Calculated properties

In-Ga-Zn oxide (amorphous, 3:2:1 metal atomic ratio), O atom (bonded to 2 Ga and 1 Zn; 3.80 Å from the defect) at an O vacancy (charge +2; the missing O was bonded to 2 In, 1 Ga and 1 Zn; nearest metals Ga at 2.0 Å, In at 2.1 Å, Zn at 2.2 Å, In at 2.2 Å and In at 3.4 Å) by r2SCAN (remark: such values missed their lab check; a learned potential made the glass) → quadrupole coupling C_Q of ¹⁷O 5.23 MHz, field-gradient asymmetry η 0.22
monoclinic HfO2 in P21/c, N on O's site next to Y on Hf's site, charge -1, spin 1/2, on the O site with 4 Hf at a mean 2.20 Å, about C1 symmetry by HSE06 (remark: this charge is never the stable one) → net spin on all the Hf atoms -0.01 electrons, net spin on all the N atoms 0.82 electrons, net spin on all the O atoms 0.16 electrons, net spin on all the Y atoms 0.03 electrons
OH-terminated α-cristobalite SiO2(101), 4.9 single SiOH/nm², reaction O-H* + CoCl2(tmeda) → O-CoCl(tmeda)* + HCl (first ligand exchange; tmeda = tetramethylethylenediamine), 1.63 nm² simulation cell by transition-state theory on ωB97M-V//r²SCAN+rVV10 (remark: r2SCAN+rVV10 missed its lab check on barriers; the products lie above the transition state; the saddle may be that of another motion) → log10 of the rate constant of crossing the barrier in s⁻¹ (from the adsorbed state, 100 °C) -1.7, log10 of the rate constant of crossing the barrier in s⁻¹ (from the adsorbed state, 200 °C) 1.2, log10 of the rate constant of crossing the barrier in s⁻¹ (from the adsorbed state, 300 °C) 3.2, log10 of the rate constant of crossing the barrier in s⁻¹ (from the adsorbed state, 400 °C) 4.5
HCOOH* dissociation to COOH* and H* on the PhEt-covered Ru(10-15) surface (1.8 PhEt/nm²), 1.69 nm² cell, PhEt: ethylbenzene by RPBE//rev-vdW-DF2 (remark: not checked against measurements; an adsorbed state may be short-lived) → reaction energy (each species adsorbed separately) -0.88 eV
amorphous gallium zinc oxide with an atomic Ga:Zn ratio of 1:5, Ga atom (bonded to 4 O; 2.02 Å from the defect) at an O vacancy (charge +2; the missing O was bonded to 1 Ga and 3 Zn; nearest metals Ga at 2.0 Å, Zn at 2.1 Å, Zn at 2.6 Å, Zn at 2.7 Å and Ga at 3.2 Å) by LAK on r²SCAN geometries (remark: such values missed their lab check; a learned potential made the glass) → quadrupole coupling C_Q of ⁷¹Ga 28.2 MHz
the reaction Cu(hfac)(vtms)* → Cu(hfac)* + vtms* on Al/Cu-terminated θ-CuAl2(101), hfac: hexafluoroacetylacetonate, vtms: vinyltrimethylsilane, SiC5H12 by harmonic transition-state theory on r²SCAN+rVV10//rev-vdW-DF2 (remark: the same calculation in rev-vdW-DF2 missed its lab check on barriers) → log10 of the forward rate constant in s⁻¹ (200 °C) 10.4, log10 of the forward rate constant in s⁻¹ (300 °C) 10.9, log10 of the forward rate constant in s⁻¹ (400 °C) 11.3, log10 of the backward rate constant in s⁻¹ (300 °C, per site at unit coverages) 2.5, log10 of the reaction probability per collision from the gas (300 °C) 0.0
zircon-type HfSiO4, antisite silicon on the hafnium sublattice next to hydrogen at an interstitial site, charge +1, atom: O with 1 H at 1.00 Å, 1 Si at 1.66 Å and 1 Hf at 2.38 Å, 1.0 Å from the defect by PBEsol ΔSCF on r²SCAN geometries (remark: such values missed their lab check) → core-level O 1s binding-energy shift (relative to the perfect crystal) 1.61 eV
the reaction Ir(MeCp)(chd)* + O* → Ir(chd)* + cyclo[C(CH3)(O)CHCHCHCH]* on Ir(111) precovered with 5.0 O per nm², 1.61 nm² cell, chd: 1,3-cyclohexadiene by harmonic transition-state theory on RPBE//rev-vdW-DF2 (remark: the path may rise further; only an estimate, as no saddle converged; may be too fast, as any rise to the separated fragments isn't counted) → log10 of the forward rate constant in s⁻¹ (200 °C, per site at unit coverages) -8.3, log10 of the forward rate constant in s⁻¹ (300 °C, per site at unit coverages) -4.4, log10 of the forward rate constant in s⁻¹ (400 °C, per site at unit coverages) -1.6
In-Ga-Zn oxide (amorphous, 2:1:3 metal atomic ratio), Zn atom (bonded to 4 O; to 5 O without the defect; 3.71 Å from the defect) at an O vacancy with one H 3.7 Å away (charge +1; as H on metal; the missing O was bonded to 3 In and 2 Zn; the metals nearest to the vacant site are Zn at 2.2 Å, In at 2.2 Å, In at 2.3 Å, In at 2.5 Å and Zn at 2.5 Å) by HSE06 on r²SCAN geometries (remark: such values missed their lab check; a learned potential made the glass; the sign means little, as η is near 1) → quadrupole coupling C_Q of ⁶⁷Zn -36.1 MHz
rock-salt MgO, gallium substituting for magnesium next to nitrogen substituting for oxygen, charge +1, spin 1/2, about C2v symmetry, nucleus: O with 6 Mg at 2.08 to 2.12 Å, 3.01 Å from the atom with the most spin, mean of 2 alike by DD-PBE0 on HSE06 geometries → isotropic ¹⁷O hyperfine coupling a 1.50 MHz, axial ¹⁷O hyperfine coupling b (A∥ = a + 2b) -0.11 MHz, quadrupole coupling eQVzz/h of ¹⁷O 0.34 MHz, net spin on the atom (in its Voronoi cell) -0.002 electrons
gas-phase protolysis NiCp2 + CH3C(O)OH → Ni(CH3C(O)O)Cp + CpH by PBE0-D3(BJ)//ωB97X-D3(BJ) (remark: the same calculation in ωB97M-V missed its lab check on transition metals' reaction enthalpies) → reaction enthalpy at 298 K 33.6 kJ/mol
ligand redistribution HfCl4(g) + In(CH3)3(g) → Hf(CH3)Cl3(g) + In(CH3)2Cl(g) by transition-state theory with Eckart tunneling on ωB97M-V//ωB97X-D3(BJ) (remark: not checked against measurements; overstated, as the saddle lies below the reactants) → log10 of the rate constant in cm³ molecule⁻¹ s⁻¹ (100 °C, high-pressure limit) -12.6, log10 of the rate constant in cm³ molecule⁻¹ s⁻¹ (200 °C, high-pressure limit) -13.0, log10 of the rate constant in cm³ molecule⁻¹ s⁻¹ (300 °C, high-pressure limit) -13.3, log10 of the rate constant in cm³ molecule⁻¹ s⁻¹ (400 °C, high-pressure limit) -13.5